First-principles data

triclinic Fe6PdPt3Ni4 (space group P1) | EAM (force field) | mean atomic volume: 11.9 Å^3/atom
orthorhombic MgNi2As (space group Cmcm) | PBEsol | mean atomic volume: 13.7 Å^3/atom
Ti2NbSn (space group Ama2) | PBEsol | mean atomic volume: 17.6 Å^3/atom
orthorhombic TaNi2Au (space group Fmmm) | HSE06 | mean atomic volume: 13.7 Å^3/atom